Calculated properties

With PBEsol+SOC, we obtain for TiCo2Pt (space group No. 123) (-1.5% biaxial strain in the (001) plane) a magnetic moment of 0.44 μB per atom.

Calculations on Sm2ZnIn (space group No. 123) with LDA yield a magnetic moment of 2.99 μB per atom.

Calculations on NiSc2SiO6 (space group No. 148) with TASK yield a magnetic moment of 0.20 μB per atom.

Calculations on HfCo4Pt (space group F-43m) with r²SCAN yield a magnetic moment of 1.13 μB per atom.

With LDA, we obtain for FeRh2In (space group No. 166) (+2% biaxial strain in the (0001) plane) (remark: not the ground state) a magnetic moment of 0.00 μB per atom.

With vdW-DF2, we obtain for Ir2Co4AlGa5 (space group I4/mmm) a magnetic moment of 0.10 μB per atom.

With BEEF-vdW, we obtain for paramontroseite VO2 (space group Pnma) (+3.6% shear strain between [001] and [100]) a magnetic moment of 0.33 μB per atom.

Calculations on CuMn2InS4 (space group No. 121) (on the lattice of CuMn2InSe4) with PBEsol+U yield a magnetic moment of 0.00 μB per atom.

Calculations on Fr2MoCuI6 (space group No. 225) with BEEF-vdW (remark: not the ground state) yield a magnetic moment of 0.30 μB per atom.

With HSE06, we obtain for MgMn2Zn4O7 (space group No. 160) (remark: not the ground state) a magnetic moment of 0.71 μB per atom.

Calculations on LiRuF6 (space group No. 149) (+2.4% biaxial strain in the (0001) plane, other dimensions held) with r²SCAN yield a magnetic moment of 0.38 μB per atom.

Calculations on PdNi2Ga (space group P4/mmm) (+1.6% biaxial strain in the (110) plane, other dimensions held) with MS-PBEl yield a magnetic moment of 0.25 μB per atom.

Calculations on YbMn2Sb2 (space group No. 164) with LDA (VWN) (remark: not the ground state) yield a magnetic moment of 1.70 μB per atom.

With r²SCAN+D3(BJ)-ATM, we obtain for YZrCu2 (space group No. 225) (remark: doubtful) a magnetic moment of 0.21 μB per atom.

With HSE06, we obtain for VPd2Au (space group No. 69) a magnetic moment of 0.00 μB per atom.

With HSE06, we obtain for B2 ZnMn (space group Pm-3m) (on the lattice of TaMn) a magnetic moment of 2.00 μB per atom.